Calculated properties

1. Cs2HgI (cesium mercury iodide) (Cmcm): r2SCAN+rVV10 formation enthalpy -1.0 eV per atom
2. NaCrHfS4 (sodium chromium hafnium sulfide) (P2/m): r2SCAN formation enthalpy -1.5 eV per atom
3. Ti3SbN (C2/m): r2SCAN formation enthalpy -1.0 eV per atom
4. YCrPt6 intermetallic (P4/mmm): r2SCAN formation enthalpy -0.7 eV per atom
5. Nd2CuO4 (neodymium copper oxide) (Cmce): r2SCAN formation enthalpy -2.8 eV per atom
6. Zr2AlSn3 intermetallic (Amm2): r2SCAN formation enthalpy -0.5 eV per atom
7. LaFe9Si4 (lanthanum iron silicide) (I4/mcm): r2SCAN formation enthalpy -0.3 eV per atom
8. LaCeI5 (lanthanum cerium iodide) (P2_1/m): r2SCAN+rVV10 formation enthalpy -1.7 eV per atom
9. Ca2Ru2Si2C (C2/m): r2SCAN formation enthalpy -0.6 eV per atom
10. Ag2PbGaF8 (silver lead gallium fluoride) (P2/m): r2SCAN formation enthalpy -2.1 eV per atom
11. V2MoAu intermetallic (P4/mmm): r2SCAN formation enthalpy -0.1 eV per atom
12. NiAs-type CuSn (P6_3/mmc): r2SCAN formation enthalpy 0.0 eV per atom
13. AmI5 (americium iodide) (Cm): r2SCAN+rVV10 formation enthalpy -0.9 eV per atom
14. Y2PdPt5 intermetallic (Pbam): r2SCAN formation enthalpy -1.0 eV per atom
15. K2UOSe3 (Immm): r2SCAN+rVV10 formation enthalpy -1.7 eV per atom
16. V4OF11 (P-1): r2SCAN+U formation enthalpy -3.1 eV per atom